DFT results

amorphous InGaZnO4, O atom (neighbours Ga at 1.85 Å (which has 4 O), Ga at 1.89 Å (4 O), In at 2.15 Å (6 O); 2.51 Å from the defect) at an O vacancy (charge +2; the missing O was bonded to 2 Ga and 1 Zn; nearest metals Zn at 1.6 Å, Ga at 2.3 Å, Ga at 2.3 Å, Ga at 2.6 Å and Ga at 3.2 Å) by r²SCAN (remark: not checked against measurements; a learned potential made the glass; without the cell's charged background, about 0.2 eV higher per unit of positive charge; with the core hole its sign may differ) → initial-state O 1s binding energy relative to the average for oxygen in the defect-free film 0.51 eV, change in the atom's initial-state O 1s binding energy on introducing the defect 0.55 eV